{"compound": "HfO2", "space_group": "Pca21", "system": "La on Hf's site next to Mg on Hf's site, in its lowest form at each charge", "method": "DFT (r2SCAN)", "remark": "the pair may not be bound; not checked against measurements", "relaxation volume in charge state -3 with the Fermi level at the valence band maximum [Å^3]": 16.4, "V_rel (q = -3, EF = CBM) [Å^3]": 11.0, "dE_f/dε_∥ ((001) biaxial strain, tension positive, charge state -3, EF = E_VBM) [meV/%]": -279, "strain sensitivity of the charged-state formation energy at the VBM, q = -3, uniaxial tensile stress along [100], signed per unit tensile strain [meV/%]": -11}
{"compound": "theta-Al2O3", "space_group": "C2/m", "system": "F on O's site next to Hf on Al's site, in its lowest form at each charge", "method": "hybrid DFT (HSE06)", "remark": "not checked against measurements", "relaxation volume in charge state -2 with the Fermi level at the valence band maximum [Å^3]": 17.5, "V_rel (q = -2, EF = CBM) [Å^3]": 2.9, "dE_f/dε_∥ ((001) biaxial strain, tension positive, charge state -2, EF = E_VBM) [meV/%]": -298, "strain sensitivity of the charged-state formation energy at the VBM, q = -2, uniaxial tensile stress along [100], signed per unit tensile strain [meV/%]": -121}
{"compound": "4H-CSi", "system": "carbon-on-silicon antisite complexed with a carbon-on-silicon antisite, in its lowest form at each charge", "method": "DFT (r2SCAN)", "remark": "not checked against measurements", "relaxation volume in charge state +2 with the Fermi level at the valence band maximum [Å^3]": -14.7, "V_rel (q = +2, EF = CBM) [Å^3]": -14.0, "dE_f/dε_∥ ((001) biaxial strain, tension positive, charge state +2, EF = E_VBM) [meV/%]": 281, "dE_f/dε for uniaxial stress ∥ [100] (ε > 0 in tension, q = +2, EF = E_VBM, min. over orientations) [meV/%]": 57, "maximum strain derivative of the defect formation energy over orientations, uniaxial tension along [100], charge state +2, Fermi level at the VBM [meV/%]": 181}